{"formula": "O vacancy with added H and OH near the interface of SiO2 on Si(001) (model 3)", "case": "0.4 Å into the amorphous SiO2 from interface 1", "xc": "DFT-r2SCAN", "remark": "one site in one model; its depth differs with its charge; this method missed its lab check", "Si–H interatomic distance, q = 0 [angstrom]": 1.468, "harmonic wavenumber of the Si-H stretching vibration for charge state 0 [cm^-1]": 2331, "anharmonically corrected Si-H stretching frequency, q = 0 [cm^-1]": 2276, "harmonic Si-D stretch wavenumber at charge state 0 [cm^-1]": 1677, "anharmonically corrected Si-D stretch wavenumber for charge state 0 [cm^-1]": 1649}
{"formula": "V_O carrying 2 extra H atoms near the interface of HfO2/SiO2 on a Si0.75Ge0.25(001) substrate strained to Si", "case": "0.9 Å into the amorphous SiO2 from interface 1, the upper (001) face of Si0.75Ge0.25 against SiO2", "xc": "DFT-r2SCAN", "remark": "one site in one model; this method missed its lab check", "Si–H interatomic distance, q = 0 [angstrom]": 1.468, "harmonic wavenumber of the Si-H stretching vibration for charge state 0 [cm^-1]": 2287, "anharmonically corrected Si-H stretching frequency, q = 0 [cm^-1]": 2220, "harmonic Si-D stretch wavenumber at charge state 0 [cm^-1]": 1645, "anharmonically corrected Si-D stretch wavenumber for charge state 0 [cm^-1]": 1610}